Computed values

Task: estimate the r2SCAN result for rhombohedral Au3 K3 P2 (R-3m).
Answer: ΔE_f -0.58 eV atom⁻¹

Q: What does optB88-vdW give for trigonal Al1 Ge1 Mo1 (P3212)?
A: The ΔE_f is -0.24 eV atom⁻¹.

Task: estimate the HSE06 result for tetragonal In2 Ni1 Pd1 Ti2 Zn2 (P-4m2).
Answer: ΔE_f -0.32 eV atom⁻¹

Task: estimate the HSE06 result for hexagonal Fe1 Ga3 Ir1 Ti3 (P-6).
Answer: ΔE_f -0.48 eV atom⁻¹